Simulation summary

Calculations on SiBr4(ads) on bare cubic-phase TaN(100), distorted (coverage 0.65 per nm², reacted: split into SiBr2 (on N and Ta) and 2 × Br (on Ta), 2 Br-Si bonds opened) with r2SCAN+rVV10 (remark: this method missed its lab check; the thin slab distorts; the surface is metastable, as it has a lower form; other products may be lower) yield a reactive chemisorption energy, gas-phase reference (negative = exothermic) of -4.98 eV.

Calculations on an O atom (neighbours Zn at 1.96 Å (which has 4 O), In at 2.11 Å (5 O), In at 2.19 Å (6 O), In at 2.22 Å (6 O)) in a-InZnO (In:Zn = 5:1) (melt-quench model no. 3, without defects, 1 eV smearing, energy calibration from the experimental ZnO peak position) with r2SCAN with half a core hole (remark: not checked against measurements; a learned potential made the glass) yield a peak absorption cross section at the oxygen K edge (1st peak out of 3) of 1.19 Mb, an O K-edge absorption cross section at the 2nd of 3 peaks of 0.94 Mb and an O K-edge absorption cross section at the 3rd of 3 peaks of 0.96 Mb.

Calculations on an O vacancy near the interface of amorphous La2O3 on amorphous HfO2 (5.7 Å into the amorphous La2O3 from interface 1, total charge +1, reaction: H in the O vacancy → the vacancy + H on a nearby anion) with r2SCAN + transition-state theory with a kT/h prefactor (remark: one path at one site in one model; may include a change elsewhere in the stack; a lower spin state wasn't relaxed; not checked against measurements) yield a base-10 logarithm of the zero-point-corrected forward rate in s⁻¹ at 125 °C of -14.7 and a base-10 logarithm of the zero-point-corrected forward rate in s⁻¹ at 400 °C of -3.2.

Calculations on (O2)_i in amorphous In–Ga–Zn–O (In:Ga:Zn = 1:3:2) with HISS (remark: a learned potential made the glass; not checked against measurements; it may sooner change its charge at most sites; a lower hop is often missed; one hop doesn't show how mobile it is; the sites that gave a value needn't be typical) yield a SD of the minimum one-step O2 hopping barrier across sites bordering voids (charge state 0) of 1.29 eV.

Calculations on a C atom (in C4H12HfN2; bonded to 3 H and N; one of 4 alike) of the adsorbed product of the step Hf(NMe2)3* → Hf(NMe2)2* + NMe2* (earlier: Hf(NMe2)4 dissociates at its bond to NMe2) on clean anatase TiO2(101) (adsorbate coverage of 0.86 per nm²) with r2SCAN+rVV10 (remark: the product may have lower forms) yield a min. C-H bond distance of 1.09 Å, a C-H bond length (max) of 1.10 Å, a bond distance R(C–N) of 1.46 Å and a perpendicular height above the outermost heavy atom of the adsorbate-free substrate of 1.8 Å.

With optB88-vdW//rev-vdW-DF2, we obtain for dissociation of adsorbed Si2H6 into 2 adsorbed SiH3 on Mo(321) at a Si precoverage of 5.4 nm⁻² (cell cross-section 1.11 nm^2) (remark: the same calculation in rev-vdW-DF2 missed its lab check on clean surfaces' barriers; an adsorbate has partly split; it may split as it lands; the barrier may be far too high, as the top wasn't joined to the reactant; no saddle, as the path falls straight to the products; further bonds break past the saddle) an activation energy along the proposed path, from the adsorbed reactant of 0.88 eV.

Calculations on the open step along [11-2] on the Ti-terminated (111) surface of TiN (space group Fm-3m) (monolayer-high unreconstructed step from the (375) vicinal surface, terrace width 7.4 Å, second most stable edge termination in PBEsol for μ midway between the elemental limits, lowest-coordinated edge atom Ti (CN 2), stoichiometric) with r2SCAN+rVV10 on rescaled PBEsol geometries (remark: run without spin, though a magnetic state lies lower; such dipoles came out smaller than the few measured ones) yield an electric dipole moment of one repeat length of step (positive for work function change ΔΦ < 0) of 1.105 D.

With r2SCAN, we obtain for an O atom (bonded to 1 In and 3 Ga; 2.51 Å from the defect) at an O vacancy with one H 2.7 Å away (charge -1; as H on metal; the missing O was bonded to 1 In, 1 Ga and 1 Zn; the metals nearest to the vacant site are In at 1.3 Å, Ga at 1.6 Å, Zn at 2.7 Å, In at 3.1 Å and Ga at 3.4 Å) in InGaZnO4 (amorphous, quench rate = 270 K/ps) (remark: such values missed their lab check; a learned potential made the glass; metals trap two of the electrons, and in HSE06 such forms are almost never as stable as charge +1) a ¹⁷O quadrupole coupling constant (C_Q) of -2.41 MHz and an electric field gradient asymmetry parameter of 0.89.